LAK on r²SCAN geometries gives an In atom (with a share of the trapped electrons; neighbours O at 2.13, 2.31, 2.35 and 2.35 Å; nearest metal Zn at 2.99 Å; 1.78 Å from the defect) at an O vacancy (charge 0; the missing O was bonded to 3 In and 1 Zn; nearest metals In at 1.8 Å, Zn at 1.8 Å, In at 2.5 Å, In at 3.1 Å and Zn at 3.6 Å) in amorphous In-Ga-Zn oxide (In:Ga:Zn = 4:2:3) (remark: such values missed their lab check, which had only other elements; a learned potential made the glass; the sign means little, as η is near 1) a quadrupole coupling C_Q of ¹¹⁵In of -272 MHz and a field-gradient asymmetry η of 0.91.
r2SCAN gives an In atom (bonded to 6 O at 2.17 to 2.28 Å) in amorphous In-Ga-Zn oxide (In:Ga:Zn = 3:1:2) (defect-free, quenched sample 7) (remark: such values missed their lab check, which had only other elements; a learned potential made the glass) a quadrupole coupling C_Q of ¹¹⁵In of -69 MHz and a field-gradient asymmetry η of 0.87.
LAK on r²SCAN geometries predicts that an In atom (bonded to 5 O; 2.67 Å from the defect) at interstitial H (charge +1; as a hydroxyl; nearest metals Ga at 2.4 Å, In at 2.7 Å, In at 2.7 Å, Ga at 2.9 Å and Ga at 3.1 Å) in amorphous 4:1:1 indium-gallium-zinc oxide (remark: such values missed their lab check, which had only other elements; a learned potential made the glass) has a quadrupole coupling C_Q of ¹¹⁵In of 372 MHz.
HSE06 on r²SCAN geometries gives an In atom (bonded to 5 O; 3.77 Å from the defect) at interstitial H (charge +1; as a hydroxyl; nearest metals Ga at 2.4 Å, Zn at 2.7 Å, In at 2.7 Å, Ga at 2.8 Å and In at 3.0 Å) in amorphous 1:2:1 indium-gallium-zinc oxide (remark: such values missed their lab check, which had only other elements; a learned potential made the glass; the sign means little, as η is near 1) a quadrupole coupling C_Q of ¹¹⁵In of -189 MHz.
HSE06 on r²SCAN geometries gives an In atom (bonded to 5 O at 2.07 to 2.26 Å) in amorphous In-Ga-Zn oxide (In:Ga:Zn = 1:1:2) (defect-free, quenched sample 6) (remark: such values missed their lab check, which had only other elements; a learned potential made the glass) a quadrupole coupling C_Q of ¹¹⁵In of 234 MHz.
HSE06 on r²SCAN geometries gives an In atom (bonded to 5 O; 2.71 Å from the defect) at interstitial H (charge +1; as a hydroxyl; nearest metals In at 2.5 Å, In at 2.7 Å, In at 2.7 Å, In at 2.9 Å and Ga at 2.9 Å) in amorphous 3:2:1 indium-gallium-zinc oxide (remark: such values missed their lab check, which had only other elements; a learned potential made the glass) a quadrupole coupling C_Q of ¹¹⁵In of 210 MHz.
r2SCAN predicts that an In atom (bonded to 5 O and 1 H; to 6 O without the defect; 2.31 Å from the defect) at an O vacancy holding one H (charge -1; as H on metal; the missing O was bonded to 2 In, 1 Ga and 1 Zn; nearest metals Zn at 1.9 Å, In at 2.0 Å, In at 2.5 Å, Ga at 2.6 Å and Zn at 3.2 Å) in amorphous 2:1:2 indium-gallium-zinc oxide (remark: such values missed their lab check, which had only other elements; a learned potential made the glass; metals trap two of the electrons, and in HSE06 such forms are almost never as stable as charge +1) has a quadrupole coupling C_Q of ¹¹⁵In of 200 MHz and a field-gradient asymmetry η of 0.47.
HSE06 on r²SCAN geometries gives an In atom (bonded to 5 O; 3.28 Å from the defect) at an O vacancy holding one H (charge +1; as H on metal; the missing O was bonded to 3 In and 1 Zn; nearest metals Zn at 2.0 Å, In at 2.1 Å, In at 2.2 Å, In at 2.7 Å and Zn at 2.8 Å) in amorphous In-Zn oxide (In:Zn = 1:3) (remark: such values missed their lab check, which had only other elements; a learned potential made the glass) a quadrupole coupling C_Q of ¹¹⁵In of 214 MHz.